Computed values

The reaction [C4H11O3Si]* + Ru(tmm)(CO)3 → [C4H11O3Si]Ru(tmm)(CO)2* + CO (Ru(tmm)(CO)3 = tricarbonyl(trimethylenemethane)ruthenium) at a full inhibitor layer of butyltrihydroxysilane (bound by Si(nBu)(OH)3 → SiC4H11O3* + H*; 2.8 per nm²) on methylated amorphous SiO2 (a model of SiOCH), with 2.8 Si-CH3 and 1.4 OH per nm² (1.45 nm² cell) was studied in rev-vdW-DF2//r2SCAN+rVV10 (remark: not checked against measurements; an unconfirmed saddle; one patch of a glass that a learned potential made; the slab may have a lower form), where its transition-state energy relative to the separated reactants equals 1.34 eV and its activation barrier relative to the adsorbed state equals 1.89 eV.